{"formula": "La6PtBi2", "sg": "P-62m", "xc": "r2SCAN+rVV10", "net magnetic moment [μB/atom]": 0.1}
{"formula": "Ti8Al4CO3", "sg": "P-3m1", "xc": "DFT (r2SCAN)", "colour CIELAB (L*)": 78, "colour CIELAB (a*)": 0.00, "colour CIELAB (b*)": 6, "colour CIELAB (C*)": 6}
{"formula": "Nd2Mn3Sb4S12", "sg": "P-1", "xc": "DFT (r2SCAN)", "mean Bader charge (Nd) [e]": 1.95, "mean Bader charge (Mn) [e]": 1.27, "mean Bader charge (Sb) [e]": 1.29, "mean Bader charge (S) [e]": -1.07}
{"formula": "InZn₃Hf₄", "sg": "Pmmm, #47", "xc": "DFT (r2SCAN)", "colour CIELAB (L*)": 76, "colour CIELAB (a*)": 1, "colour CIELAB (b*)": 1, "colour CIELAB (C*)": 2}
{"formula": "FeAg₂GeSe₄", "sg": "Pmn2₁, #31", "xc": "DFT (r2SCAN)", "mean Bader charge (Ag) [e]": 0.35, "mean Bader charge (Fe) [e]": 0.96, "mean Bader charge (Ge) [e]": 1.00, "mean Bader charge (Se) [e]": -0.66}
{"formula": "Al₃Zn₂Ag₇", "sg": "P2/m, #10", "xc": "DFT (r2SCAN)", "volume [Å³/atom]": 17}
{"formula": "spinel Al₂HgSe₄", "xc": "DFT (r2SCAN)", "bulk over shear modulus": 2.59, "longitudinal sound speed [km/s]": 4.27, "transverse sound speed [km/s]": 2.16, "mean sound speed [km/s]": 2.42, "Debye temperature [K]": 253, "minimum lattice thermal conductivity [W/(m K)]": 0.59}
{"formula": "CuPtPdSb", "sg": "F-43m, #216", "xc": "DFT (r2SCAN)", "interband ε2 (3 eV)": 11, "interband ε2 (5 eV)": 6.5}
{"formula": "IrNi₂Co₂", "sg": "C2/m, #12", "xc": "DFT (r2SCAN)", "volume [Å³/atom]": 12}
{"formula": "Co₂CdMgF₈", "sg": "Cmmm, #65", "xc": "r2SCAN+U", "field gradient Vzz (Co) [×10²¹ V/m²]": -9.48, "field gradient's asymmetry (Co)": 0.09, "quadrupole coupling size (Co) [MHz]": 96.3, "highest NQR line (Co) [MHz]": 20.6}
{"formula": "Ag₃PtMg₄", "sg": "P4/mmm, #123", "xc": "DFT (r2SCAN)", "volume [Å³/atom]": 17}
{"formula": "LiBiS2", "sg": "R-3m", "xc": "DFT (r2SCAN)", "nearest neighbours (Li–S) [Å]": 2.74, "nearest neighbours (Bi–S) [Å]": 2.83}